Computed values

r²SCAN on r²SCAN+rVV10 geometries run on a free-standing (001) film of 10 cation layers cut from rutile (P42/mnm) TiO2, 2×2 cell, with 8 H2O taken up on each face per 84 Å² cell (remark: not checked against measurements; these methods wrongly put other TiO2 phases below rutile) finished: energy above the bulk rutile polymorph (P42/mnm) plus free H₂O at 0 K = -78.4 meV per cation